A selenium-on-tellurium substitution in Ba2CuTeO6 (space group I4/mmm, #139) (on 1 of 4 sublattice sites) was studied in HSE06, where its energy of substitution equals 2.58 eV.
A selenium-on-tellurium substitution in UAsTe (space group P4/nmm, #129) (on 1 of 8 sublattice sites) was studied in PBEsol, where its energy of substitution equals -0.74 eV.